Computed values

When Cr2Zn intermetallic (I4/mmm) is calculated with DFT-PBEsol (remark: not the ground state; doubtful), the density of states within about 0.2 eV of the Fermi level is 0.796 states/eV per atom and the mean Fermi velocity is 2.063 10⁵ m/s.

We ran DFT-HSE06 on YTiWIr2 (I-4m2) and found that its density of states within about 0.2 eV of the Fermi level is 0.560 states/eV per atom.

We ran HSEsol on D022 VNi3 and found that its density of states within about 0.2 eV of the Fermi level is 0.342 states/eV per atom and its mean Fermi velocity is 4.717 10⁵ m/s.

When scandium aluminum silicide (ScAlSi) (I41md) is calculated with vdW-DF-cx, the density of states within about 0.2 eV of the Fermi level is 0.213 states/eV per atom.

When Ru2Al3 intermetallic (I4/mmm) (+3.38% shear strain between [100] and [001]) is calculated with DFT (LDA), the density of states within about 0.2 eV of the Fermi level is 0.284 states/eV per atom.

When cobalt aluminum silicide (Co2Al2Si) (P-3m1) is calculated with DFT-r2SCAN, the density of states within about 0.2 eV of the Fermi level is 0.589 states/eV per atom, the Drude plasma energy (mean over directions) is 5.016 eV, the Drude plasma energy (in the basal plane) is 5.411 eV, the Drude plasma energy (along c) is 4.115 eV, the resistivity times mean free path, ρλ (mean over directions) is 9.845 10⁻¹⁶ Ω m² and the resistivity times mean free path, ρλ (in the basal plane) is 8.518 10⁻¹⁶ Ω m².

We ran DFT-HSE06 on calcium ruthenium copper silicide (CaRuCuSi2) (I-4m2) and found that its density of states within about 0.2 eV of the Fermi level is 0.444 states/eV per atom, its shear modulus (Hill average) is 66.90 GPa, its Young's modulus (Hill average) is 168.5 GPa, its elastic constant C11 is 195.9 GPa, its elastic constant C12 is 69.15 GPa and its elastic constant C13 is 83.44 GPa.

We ran LDA (VWN) on HfZrNi4B4 (Cmmm) (+3.6% shear strain between [001] and [010]) and found that its density of states within about 0.2 eV of the Fermi level is 0.545 states/eV per atom.

We ran SCAN on ordered Mg0.25Cd0.75 (Pm-3m) and found that its density of states within about 0.2 eV of the Fermi level is 0.343 states/eV per atom and its mean Fermi velocity is 12.80 10⁵ m/s.

We ran LDA (VWN) on BaPtSn3 intermetallic (I4mm) (on the lattice of BaPtGe3) and found that its density of states within about 0.2 eV of the Fermi level is 0.286 states/eV per atom.

When TiCo2Ni intermetallic (P4/mmm) is calculated with WC, the density of states within about 0.2 eV of the Fermi level is 0.853 states/eV per atom, the mean Fermi velocity is 2.523 10⁵ m/s, the spin polarisation near the Fermi level is -66.39 % and the largest spin moment on one atom is 0.945 μB.

When LuZnAl intermetallic (Imma) is calculated with DFT-PBEsol (remark: doubtful: the average over energy may be far from the value at the Fermi level itself, and can even change the other way), the density of states within about 0.2 eV of the Fermi level is 0.648 states/eV per atom.